Computed values

ordered SnS0.5Se1.5 (P2_1/m), atomically thin sheet, 1-layer by rev-vdW-DF2 => calculated band gap 0.73 eV
ordered Ga0.2Al0.8P (I-4m2) by BLYP+D3 => calculated band gap 1.83 eV